DFT results

LAK on r2SCAN geometries gives an In atom (neighbours O at 2.14, 2.15, 2.16, 2.18, 2.19 and 2.20 Å; nearest metal Zn at 2.95 Å; 3.23 Å from the defect) at an O vacancy with one H 2.7 Å away (charge 0; as H on metal; the missing O was bonded to 1 In, 1 Ga and 1 Zn; the metals nearest to the vacant site are In at 2.0 Å, Zn at 2.1 Å, Zn at 2.3 Å, Zn at 3.1 Å and In at 3.2 Å) in non-crystalline InGaZnO₄ (remark: not checked against measurements; a learned potential made the glass; the structure isn't a minimum in HSE06; it may ionize in a larger cell; the isotropic part lacks core polarization; this form is never the stable one in HSE06) an isotropic ¹¹⁵In hyperfine coupling of 90.0 MHz, a principal ¹¹⁵In hyperfine value (smallest in size) of 89.0 MHz, a principal ¹¹⁵In hyperfine value (middle in size) of 90.0 MHz and a principal ¹¹⁵In hyperfine value (largest in size) of 91.0 MHz.

HSE06 on r2SCAN geometries gives an In atom (neighbours O at 2.06, 2.09, 2.13, 2.15 and 2.42 Å; nearest metal In at 3.15 Å; 2.48 Å from the defect) at an O vacancy with one H 3.6 Å away (charge 0; as H on metal; the missing O was bonded to 4 In; the metals nearest to the vacant site are In at 2.0 Å, In at 2.2 Å, In at 2.4 Å, In at 2.5 Å and In at 3.5 Å) in amorphous In-Zn oxide (In:Zn = 5:1) (remark: not checked against measurements; a learned potential made the glass; it may ionize in a larger cell; this method's Ga and In couplings were 30 to 70% too small in two measured radicals; the isotropic part lacks core polarization; this form is never the stable one in HSE06) an isotropic ¹¹⁵In hyperfine coupling of 207 MHz, a principal ¹¹⁵In hyperfine value (smallest in size) of 204 MHz, a principal ¹¹⁵In hyperfine value (middle in size) of 205 MHz and a principal ¹¹⁵In hyperfine value (largest in size) of 211 MHz.